1. chlorinated α-Al2O3(0001), with 5.1 terminal Cl and 5.1 bridging OH per nm², recoil ejection of OH from the surface, kick along the outward normal to the group OH as a whole, which has 3 O-Al bonds to the surface and whose O lies 2.63 Å below the highest atom, 1.37 nm² cell at 0 K, one trajectory after a recoil of 10.66 eV: r2SCAN molecular dynamics pull-back force on OH at 63.67 fs 0.26 eV/Å, pull-back force on OH at 78.91 fs 0.10 eV/Å, pull-back force on OH at 94.5 fs 0.05 eV/Å